[HSE] Fe4CoNi15 (P4/mmm), pressurized to 6 GPa: volume = 10.9 Å³ per atom
[vdW-DF] NaNi2AlSe4 (I-42m): volume = 22.5 Å³ per atom
[r2SCAN0] C2H3InClN (P21/m), at 0.5 GPa: theoretical band gap = 2.00 eV
[BEEF-vdW] Ge6Se5Te (C2/m), -1% uniaxial deformation along [010]: volume = 25.2 Å³ per atom